| Compound | Symmetry | Method | Result |
|---|---|---|---|
| trigonal LiHgGaF₆ | P-31c | r²SCAN | in-plane (ab) electron effective mass 0.58 m_e; electron effective mass along the c axis 0.53 m_e |
| triclinic Hg₂Mo₂O₇ | P-1 | r²SCAN | me* at 11° from [110] 0.52 m_e; me* at 5° from [1−10] 1.6 m_e; electron effective mass at 11° from c* 2.8 m_e |
| monoclinic C₁₀H₇FN₂O₂ | P2₁ | r²SCAN+rVV10 | me*[100] 3.2 m_e; effective mass of electrons along the crystallographic b axis 5.2 m_e |
| monoclinic lanthanum oxyhydroxide (LaO(OH)) | P2₁/m | r²SCAN | effective mass of electrons along the crystallographic b axis 0.48 m_e; electron mass 16° off the a-axis 0.61 m_e; electron effective mass at 16° from c* 0.75 m_e |
| rhombohedral CuMg₂Co₃O₈ | R3m | r²SCAN+U | in-plane (ab) electron effective mass 6.3 m_e; electron effective mass along the c axis 13 m_e |
| monoclinic C₅H₃CdN₅O₂ | P2₁/c | r²SCAN+rVV10 | me* at 7° from [10−1] 5.7 m_e; effective mass of electrons along the crystallographic b axis 11 m_e; electron effective mass at 20° from c* 18 m_e |
| monoclinic ordered Cs₀.₄Rb₀.₆Cl | C2/m | r²SCAN+rVV10 | effective mass of electrons along the crystallographic b axis 0.43 m_e; electron mass 5° off the a-axis 0.49 m_e; electron effective mass at 5° from c* 0.50 m_e |
| hexagonal ordered Cs₀.₅Rb₀.₅Se | P-62m | r²SCAN+rVV10 | in-plane (ab) electron effective mass 1.8 m_e; electron effective mass along the c axis 0.20 m_e |
| monoclinic Na₆Ge₂S₇ | C2/c | r²SCAN | conduction-band effective mass 7° off the bc-plane normal 0.48 m_e; effective mass of electrons along the crystallographic b axis 0.49 m_e; effective mass mn* for electrons 7° away from the c axis 0.53 m_e |
| tetragonal Cs₂BaU₂Se₇ | I4/mmm | r²SCAN+rVV10 | in-plane (ab) electron effective mass 3.7 m_e |
| LiEu(SO4)2 | P-4n2 | r²SCAN | in-plane (ab) electron effective mass 7.1 m_e; electron effective mass along the c axis 11 m_e |
| monoclinic KTiCl₄ | C2/c | r²SCAN+U+rVV10 | effective mass mn* for electrons 2° away from the c axis 2.6 m_e; effective mass of electrons along the crystallographic b axis 9.1 m_e; conduction-band effective mass 2° off the bc-plane normal 20 m_e |